Computed values

Calculations on a defect pair of oxygen replacing nitrogen and titanium replacing aluminum in wurtzite aluminum nitride (space group P6_3mc) (charge +1, spin 1/2, about Cs symmetry, nucleus: N with 3 Al at 1.88 to 1.89 Å and 1 Ti at 2.07 Å, 2.07 Å from the atom with the most spin) with HSE06 yield an isotropic part of the nitrogen-14 hyperfine tensor of -3.08 MHz, a ¹⁴N dipolar HFCC A_dip (A∥ = A_iso + 2A_dip) of 1.51 MHz, a ¹⁴N NQCC of 0.27 MHz, a quadrupole asymmetry parameter of 0.65, a Voronoi atomic spin population ρ of 0.029 electrons and a s-projected spin magnetization within the atom's PAW sphere of -0.001 electrons. Calculations on a defect pair of aluminum replacing gallium and beryllium replacing gallium in hexagonal gallium nitride (charge 0, spin 1/2, about Cs symmetry, nucleus: N with 1 Al at 1.89 Å and 2 Ga at 1.94 Å, with the most spin) with DD-PBE0 on HSE06 geometries yield an isotropic part of the nitrogen-14 hyperfine tensor of 25.4 MHz, a ¹⁴N dipolar HFCC A_dip (A∥ = A_iso + 2A_dip) of 35.4 MHz, a ¹⁴N NQCC of 4.65 MHz and a Voronoi atomic spin population ρ of 0.767 electrons. Calculations on a defect pair of nitrogen replacing oxygen and tantalum replacing hafnium in monoclinic hafnium oxide (space group P2_1/c) (charge -1, spin 1/2, on the O site with 4 Hf at a mean 2.20 Å, about C1 symmetry, nucleus: N with 3 Hf at 2.11 to 2.16 Å and 1 Ta at 2.12 Å, part of the defect, 2.12 Å from the atom with the most spin) with PBEsol on HSE06 geometries yield an isotropic part of the nitrogen-14 hyperfine tensor of -1.63 MHz, a ¹⁴N dipolar HFCC A_dip (A∥ = A_iso + 2A_dip) of 1.20 MHz, a ¹⁴N NQCC of -0.74 MHz and a Voronoi atomic spin population ρ of 0.029 electrons. Calculations on a defect pair of a nitrogen antisite on the oxygen site and an oxygen antisite on the nitrogen site in disilicon dinitride oxide (space group Cmc2_1) (charge +1, spin 1/2, about C1 symmetry, nucleus: N with 3 Si at 1.70 to 1.74 Å, 2.68 Å from the atom with the most spin) with DD-PBE0 on HSE06 geometries yield an isotropic part of the nitrogen-14 hyperfine tensor of 8.31 MHz, a ¹⁴N dipolar HFCC A_dip (A∥ = A_iso + 2A_dip) of 2.89 MHz, a ¹⁴N NQCC of -2.13 MHz and a Voronoi atomic spin population ρ of 0.049 electrons.